We ran r2SCAN+rVV10 on the ZnPS3/MoS2 vdW heterojunction and found that its binding energy E_b is 16.0 meV Å⁻², its interfacial distance is 3.41 Å and its interface dipole potential step is -0.0973 eV.
When the MoTe2/WSe2 vdW heterojunction is calculated with r2SCAN+rVV10, the binding energy E_b is 17.3 meV Å⁻², the interfacial distance is 3.73 Å and the interface dipole potential step is -0.0392 eV.
When the In2Se3-oct/HgI2 vdW heterojunction is calculated with r2SCAN+rVV10, the binding energy E_b is 9.45 meV Å⁻², the interfacial distance is 3.56 Å and the interface dipole potential step is 0.0618 eV.